Simulation summary

Q: What does r2SCAN+rVV10 give for Ti-doped tetragonal HfO2 (P42/nmc) with 12.5% of the cation sites substituted (polar-phase (111) in-plane lattice, ε∥ = 0%, this phase in its lowest-energy epitaxial orientation, single quasirandom Hf28Ti4O64 supercell) (remark: this method missed its lab check; the tetragonal cell is distorted, and is tetragonal only on average)?
A: The energy relative to the polar Pca21 film is 33.0 meV per formula unit.

Task: estimate the r2SCAN molecular dynamics result for one impact of a neutral 25 eV Ar atom on AlN(0001) with every top Al capped, three quarters by NH2 and one quarter by NH3 (normal incidence (θ = 0°), target point 0.1 Å from the highest Al atom, passing 0.75 Å from H 0.6 Å above the top and 0.90 Å from H 0.5 Å above the top, slab held at 0 K, depth below the uppermost host atom (negative values above it)) (remark: the total energy wasn't well conserved; one trajectory, not a mean).
Answer: gain in potential energy (at 96.9 fs) 14.53 eV, gain in potential energy (at 127.6 fs) 12.65 eV, gain in potential energy (at 150.6 fs) 11.55 eV, gain in potential energy (at 187.1 fs) 8.88 eV, gain in potential energy (at 203.1 fs) 9.67 eV and gain in potential energy (at 243.5 fs) 7.88 eV

Task: estimate the DD-PBE0 + transition-state theory with r2SCAN prefactors result for an O vacancy holding one H in amorphous In-Al oxide (In:Al = 2:1) (site average) (remark: a learned potential made the glass; not checked against measurements; in r2SCAN it would probably ionise first at some sites).
Answer: log10 of the lowest-barrier hop's rate per second (charge +1, H moves among the metals, at 100 °C) -3.2, log10 of the lowest-barrier hop's rate per second (charge +1, H moves among the metals, at 250 °C) 1.5 and log10 of the lowest-barrier hop's rate per second (charge +1, H moves among the metals, at 400 °C) 4.1

Q: What does PBEsol on HSE06 geometries give for Al on Si's site next to Ti on Si's site in beta-Si3N4 [P63/m] (charge 0, spin 1/2, about C1 symmetry, nucleus: Si with 4 N at 1.72 to 1.77 Å, 1.77 Å from the atom with the most spin, the higher in isotropic coupling's size of 2 such) (remark: the isotropic part lacks core polarization)?
A: The isotropic ²⁹Si hyperfine coupling a is 15.8 MHz and the axial ²⁹Si hyperfine coupling b (A∥ = a + 2b) is 0.20 MHz.

Q: What does optB88-vdW//rev-vdW-DF2 give for the net deposition reaction RuCl2(CO)3(g) + 5/3 Al(CH3)3(g) = RuAl(s) + 2/3 AlCl3(g) + 5/2 C2H6(g) + 3 CO(g) (remark: this method missed its lab check, putting depositions too far uphill)?
A: The electronic reaction energy is -2.46 eV, the reaction free energy with each gas at 1 bar (200 °C) is -4.11 eV, the reaction free energy with each gas at 1 bar (300 °C) is -4.46 eV and the reaction free energy with each gas at 1 bar (400 °C) is -4.79 eV.

Q: What does ωB97M-V/C-PCM//B3LYP-D4 give for acidic Sn–N hydrolysis of SnF3-NHSn(OH)3 (oxidized Sn nitride surface cluster) with H3O⁺(aq) (with 3 extra water molecules treated explicitly, 1 mol L⁻¹ etchant, via hydrolysis) (remark: this method missed its lab check; the metal has fewer neighbors than in many solids, so may react far more easily than its film; the metal may hold too few waters; ωB97M-V's barriers on metals are below measured ones; forms with a further bridge, which can be much lower, were left out)?
A: The Gibbs energy barrier at 25 °C (largest rise from the reactants or any minimum reached first) is 96.7 kJ/mol and the log10 of the Eyring rate per bond in s⁻¹ (25 °C, 1 mol/L of etchant) is -4.2.

Q: What does r2SCAN on HSE06 geometries give for a pair made of Sn on the Hf site and interstitial N in monoclinic hafnium oxide [P21/c] (charge +2, spin 1/2, about C1 symmetry, nucleus: Sn with 6 O at 2.03 to 2.29 Å, part of the defect, 3.3 Å from the atom with the most spin)?
A: The net spin on the atom (in its Voronoi cell) is 0.005 electrons.

Task: estimate the LAK ΔSCF on r2SCAN geometries result for an O atom (neighbours Ga at 1.84 Å (which has 4 O), Ga at 1.89 Å (4 O), Zn at 2.03 Å (4 O)) in amorphous gallium zinc oxide with an atomic Ga:Zn ratio of 1:1 (pristine, quenched model 8) (remark: not checked against measurements; a learned potential made the glass).
Answer: core-level O 1s binding-energy shift (relative to its element's mean in the defect-free film) 0.32 eV

Q: What does ωB97M-V//r2SCAN+rVV10 give for the reaction Sr* + 2 F* + CH3COOH(g) → Sr vacancy + SrF(CH3COO)(g) + HF(g) at a top Sr atom (originally bonded to 7 F) on (111) surface of SrF2 (periodic surface cell, 1.29 nm² in area) (remark: r2SCAN+rVV10 missed its lab check on which materials etch)?
A: The overall reaction energy per atom removed is 6.47 eV.

Q: What does rev-vdW-DF2 give for the dissociation of adsorbed HCOOH into adsorbed HCOO and H on CH3-precovered Ru(0001) (5.9 CH3 per nm²) (slab area 1.02 × 10⁻¹⁴ cm² per cell) (remark: this method missed its lab check on clean surfaces' barriers; any barrier to entering the layer is left out)?
A: The energy of the transition state relative to the gas-phase reactant is -0.57 eV.

Task: estimate the r2SCAN+rVV10 result for a cluster of 3 Ti atoms on the clean rutile TiO2(110) surface (most stable flat-lying geometry) (remark: the flat form may be barely stable, or a saddle; depends on the slab's thickness).
Answer: shortest Ti-Ti distance within the cluster 2.93 Å, shortest distance to a surface O atom 1.79 Å, net Bader charge on the cluster 3.91 e, net Hirshfeld spin moment on the cluster 1.1 μB and adhesion energy against the free cluster frozen in this shape (positive if bound) 12.52 eV

Q: What does rev-vdW-DF2//r2SCAN+rVV10 give for the reaction SiMe3(NMe2) → SiMe3* + NMe2* (dissociative adsorption) on clean Ir(111) (slab model with a 1.02 nm² lateral cell) (remark: not checked against measurements)?
A: The reaction energy (from the separated reactants to the product, at the best site found) is -1.43 eV.